Simulation summary

DFT-r2SCAN run on NbWCN (Cm) finished: density of states within about 0.4 eV of the Fermi level = 0.167 states/eV per atom